Computed values

With r²SCAN, we obtain for Sn segregated at the Σ3 (111)[1-10] symmetric tilt grain boundary in fcc Ir (solute concentration at the boundary of 1 atom/0.77 nm²) (remark: this method missed its lab check) a lowest segregation energy, referenced to a substitutional site in bulk Ir (negative values favour segregation) of -0.10 eV.